{"compound": "trigonal In₄Te₂SeS", "space_group": "P3m1, no. 156", "system": "point defect V(S)⁰, vs. pure elements, 32 atoms/cell", "method": "PET-OMat-S+D3(BJ) (machine-learned potential)", "E_f [eV]": 2.58}